Computed values

| Crystal | Symmetry | Case | Functional | Remark | Result |
|---|---|---|---|---|---|
| wurtzite AlN | - | substitutional Sb on the N site, total magnetization (μB): 0 for q = +6, 1 for q = +5 | r2SCAN | one charge is never the lowest (negative U); an unsure charge correction | mass-weighted displacement ΔQ between the charge states (+6/+5) 2.94 amu^½ Å; largest displacement of an atom between the charge states (+6/+5) 0.22 Å |
| c-Si | - | complex of C in an interstitial position and substitutional Bi, M_tot = 0 μ_B at q = +1, M_tot = 1 μ_B at q = 0, metastable state at q = 0 | HSE06 | - | mass-weighted displacement ΔQ between the charge states (+1/0) 1.70 amu^½ Å; largest displacement of an atom between the charge states (+1/0) 0.26 Å |
| rutile TiO2 | P42/mnm | interstitial H, net spin 0 μB at charge +1 and 1 μB at charge 0 | HISS | depends on the cell's size | mass-weighted displacement ΔQ between the charge states (+1/0) 1.82 amu^½ Å; largest displacement of an atom between the charge states (+1/0) 0.12 Å |
| wurtzite GaN | P63mc | P on N's site next to a vacancy of N, net spin 1 μB at charge 0 and 0 μB at charge -1 | HISS | - | mass-weighted displacement ΔQ between the charge states (0/-1) 2.73 amu^½ Å; largest displacement of an atom between the charge states (0/-1) 0.18 Å |
| bixbyite In2O3 | Ia-3 | Se on O's site, net spin 1 μB at charge +3 and 0 μB at charge +2, in a metastable form at charge +3 | r2SCAN | it has rearranged away from the named sites; one charge is never the lowest (negative U); one charge would lose its carrier to a band | mass-weighted displacement ΔQ between the charge states (+3/+2) 2.18 amu^½ Å; largest displacement of an atom between the charge states (+3/+2) 0.12 Å |
| interstitial H near the interface of HfO2/SiO2 on Si(110) | - | 3.4 Å from interface 1 into the Si, upper Si(110)–SiO2 interface, q = +1: bonded to 2 Si, q = -1: bonded to 1 Si | HSE06 | one site in one model; its depth differs with its charge; this method missed its lab check; includes rebonding | mass-weighted displacement ΔQ between the charge states (+1/-1) 5.5 amu^½ Å |
| 4H-SiC | P63mc | As on Si's site next to a vacancy of Si, on the hexagonal site of Si and the quasi-cubic site of Si, net spin 2 μB at charge +1 and 3 μB at charge 0, in a metastable form at charge +1 | DD-r²SCAN | the same atoms are lower as another defect; may be a broken-symmetry spin state; the spin is unsure | mass-weighted displacement ΔQ between the charge states (+1/0) 0.91 amu^½ Å; largest displacement of an atom between the charge states (+1/0) 0.13 Å |
| monoclinic HfO2 | P21/c | C on O's site next to La on Hf's site, on the O site with 4 Hf neighbours at a mean 2.20 Å, net spin 0 μB at charge -1 and 1 μB at charge -2, in a metastable form at charge -2 | HISS | - | mass-weighted displacement ΔQ between the charge states (-1/-2) 5.67 amu^½ Å; largest displacement of an atom between the charge states (-1/-2) 0.53 Å |
| rutile SnO2 | P42/mnm | N on O's site, net spin 0 μB at charge +5 and 1 μB at charge +4 | HISS | it has rearranged away from the named sites; the same atoms are lower as another defect; an unsure charge correction | mass-weighted displacement ΔQ between the charge states (+5/+4) 3.82 amu^½ Å; largest displacement of an atom between the charge states (+5/+4) 0.22 Å |
| ordered Hf0.5Zr0.5O2 | Pc, no. 7 | substitutional C on the O site, 2Hf+2Zr-coordinated O site (mean 2.19 Å), net spin polarization 1 μB in the -1 charge state and 0 μB in the -2 charge state | r2SCAN | one charge is never the lowest (negative U) | mass-weighted displacement ΔQ between the charge states (-1/-2) 2.57 amu^½ Å; largest displacement of an atom between the charge states (-1/-2) 0.10 Å |
| N_O near the a-HfO2/a-InGaZn4O7 interface | - | interface 2, depth 2.8 Å into a-HfO2, CN(Hf) = 3, CN(Zn) = 1 | HSE06 | one site in one model; includes a wider rearrangement of the stack; not converged with the cell's size; this method missed its lab check; includes rebonding | mass-weighted displacement ΔQ between the charge states (+5/+2) 26.6 amu^½ Å |
| alpha-quartz SiO2 | P3221 | P on Si's site next to interstitial H, net spin 1 μB at charge -1 and 0 μB at charge -2, in a metastable form at charge -1 | HISS | one charge is never the lowest (negative U); the pair isn't bound at some charges | mass-weighted displacement ΔQ between the charge states (-1/-2) 3.93 amu^½ Å; largest displacement of an atom between the charge states (-1/-2) 0.37 Å |
| cubic BN | F-43m, no. 216 | N-on-B antisite, total magnetization (μB): 0 for q = 0, 1 for q = -1 | HSE06 | - | mass-weighted displacement ΔQ between the charge states (0/-1) 1.88 amu^½ Å; largest displacement of an atom between the charge states (0/-1) 0.32 Å |
| beta-Si3N4 | - | complex of H in an interstitial position and a vacant N site, N sublattice position coordinated by 3 Si atoms, mean separation 1.73 Å, total spin magnetization 0 μB (charge state +2), 1 μB (charge state +1) | HISS | one charge is never the lowest (negative U) | mass-weighted displacement ΔQ between the charge states (+2/+1) 3.00 amu^½ Å; largest displacement of an atom between the charge states (+2/+1) 0.66 Å |
| alpha-Al2O3 | - | substitutional Mo on the Al site, total magnetization (μB): 1 for q = -2, 0 for q = -3 | HSE06 | - | mass-weighted displacement ΔQ between the charge states (-2/-3) 1.08 amu^½ Å; largest displacement of an atom between the charge states (-2/-3) 0.08 Å |
| InGaZnO4 | P2/m | Li on Zn's site next to Sn on Ga's site, with its cations ordered, net spin 1 μB at charge +1 and 0 μB at charge 0 | HSE06 | - | mass-weighted displacement ΔQ between the charge states (+1/0) 2.85 amu^½ Å; largest displacement of an atom between the charge states (+1/0) 0.17 Å |